DFT (PBEsol) gives CsVS2 (100) in C2/c (10.2 Å thick layer) an electronic DOS in a window of about ±0.2 eV centered on the Fermi energy of 0.495 states/eV per atom and a highest spin moment of any atom of 0.578 μ_B.

HSE06 hybrid DFT gives a slab cut parallel to the (10-10) plane of ruthenium monoboride (~12 Å thick, outermost B replaced by P) an electronic DOS in a window of about ±0.2 eV centered on the Fermi energy of 0.240 states/eV per atom.

r2SCAN+D4+SOC gives CuClI in P-1 an electronic DOS in a window of about ±0.2 eV centered on the Fermi energy of 0.571 states/eV per atom.

r2SCAN meta-GGA gives Y3IrAg2 in P-3m1 an electronic DOS in a window of about ±0.2 eV centered on the Fermi energy of 0.657 states/eV per atom.

r2SCAN meta-GGA predicts that MgLaAu2Zn2 (10-10) in P-3m1 (7.8 Å thick layer) has an electronic DOS in a window of about ±0.2 eV centered on the Fermi energy of 0.608 states/eV per atom.

r2SCAN meta-GGA gives Y5S6 (010) in C2/m (11.5 Å thick layer) (remark: doubtful: the average over energy may be far from the value at the Fermi level itself, and can even change the other way) an electronic DOS in a window of about ±0.2 eV centered on the Fermi energy of 0.426 states/eV per atom.

MS0 predicts that ScHfP2 (10-10) in R-3m (5.3 Å thick layer) has an electronic DOS in a window of about ±0.2 eV centered on the Fermi energy of 0.691 states/eV per atom.

DFT (PBEsol) predicts that Pt2ZnGe2 (10-10) in P-3m1 (11.2 Å thick layer) (remark: doubtful) has an electronic DOS in a window of about ±0.2 eV centered on the Fermi energy of 0.378 states/eV per atom.

r2SCAN meta-GGA predicts that Mg4Rh5Ge (110) in P4/mmm (4.3 Å thick layer) has an electronic DOS in a window of about ±0.2 eV centered on the Fermi energy of 1.189 states/eV per atom.

BEEF-vdW gives a slab cut parallel to the (001) plane of YCoAl2 (~14 Å thick, outermost Al replaced by Ga) an electronic DOS in a window of about ±0.2 eV centered on the Fermi energy of 0.663 states/eV per atom.

r2SCAN+rVV10 gives the (010) surface of ScIrO4 in P21/c (7.6 Å film) an electronic DOS in a window of about ±0.2 eV centered on the Fermi energy of 0.453 states/eV per atom.

HSEsol gives Pt3Pd7 (100) in C2/m (6.9 Å thick layer) (remark: doubtful) an electronic DOS in a window of about ±0.2 eV centered on the Fermi energy of 0.972 states/eV per atom.

WC gives AuAl (001) in P4/nmm (5.3 Å thick layer) (remark: doubtful) an electronic DOS in a window of about ±0.2 eV centered on the Fermi energy of 0.300 states/eV per atom.

WC predicts that CoPdNi2 in R3m has an electronic DOS in a window of about ±0.2 eV centered on the Fermi energy of 1.239 states/eV per atom, an average v_F of 2.819 10⁵ m/s, an electron spin polarization in an energy window around E_F of -71.23 % and a highest spin moment of any atom of 1.772 μ_B.

DFT (PBEsol) gives LaYInGa in F-43m an electronic DOS in a window of about ±0.2 eV centered on the Fermi energy of 0.528 states/eV per atom, an average v_F of 4.201 10⁵ m/s, a G_H of 29.79 GPa, a polycrystalline Young's modulus (Hill) of 76.97 GPa, a second-order elastic constant C11 of 80.40 GPa and a second-order elastic constant C12 of 52.17 GPa.

DFT-LDA predicts that C54 titanium digermanide in Fddd has an electronic DOS in a window of about ±0.2 eV centered on the Fermi energy of 0.350 states/eV per atom.

DFT-LDA gives a slab cut parallel to the (100) plane of Pt2ZnGa2 (≈14-Å-thick layer with the outermost Ga substituted by Sn, indices in the ordered crystal's lattice basis) an electronic DOS in a window of about ±0.2 eV centered on the Fermi energy of 0.285 states/eV per atom.

r2SCAN meta-GGA gives AgAl6 (101) in I4/mmm (8.6 Å thick layer) an electronic DOS in a window of about ±0.2 eV centered on the Fermi energy of 0.394 states/eV per atom.

DFT (PBEsol) predicts that the (100) surface of Pd7Au5 in C2/m (12.8 Å film) has an electronic DOS in a window of about ±0.2 eV centered on the Fermi energy of 1.308 states/eV per atom.

DFT (PBEsol) predicts that Co2Pd3 (10-11) in R-3m (9.2 Å thick layer) has an electronic DOS in a window of about ±0.2 eV centered on the Fermi energy of 1.324 states/eV per atom, an electron spin polarization in an energy window around E_F of -45.61 % and a highest spin moment of any atom of 1.984 μ_B.

r2SCAN+rVV10 predicts that CoNiCu3 (11-20) in R3m (5.0 Å thick layer) has an electronic DOS in a window of about ±0.2 eV centered on the Fermi energy of 0.562 states/eV per atom, an electron spin polarization in an energy window around E_F of -35.15 % and a highest spin moment of any atom of 2.108 μ_B.

r2SCAN meta-GGA predicts that CrTiZrN3 (110) in I4mm (6.5 Å thick layer) has an electronic DOS in a window of about ±0.2 eV centered on the Fermi energy of 0.260 states/eV per atom, an electron spin polarization in an energy window around E_F of 26.08 % and a highest spin moment of any atom of 2.997 μ_B.

DFT (PBEsol) predicts that Ta5Mn4Fe in P4/mmm has an electronic DOS in a window of about ±0.2 eV centered on the Fermi energy of 0.389 states/eV per atom, an electron spin polarization in an energy window around E_F of 40.59 %, a G_H of 109.2 GPa, a polycrystalline Young's modulus (Hill) of 286.8 GPa, a second-order elastic constant C11 of 476.0 GPa and a second-order elastic constant C12 of 145.4 GPa.

DFT (PBEsol) gives IrCo (10-11) in P-3m1 (4.4 Å thick layer) an electronic DOS in a window of about ±0.2 eV centered on the Fermi energy of 1.590 states/eV per atom, an electron spin polarization in an energy window around E_F of -33.53 % and a highest spin moment of any atom of 1.862 μ_B.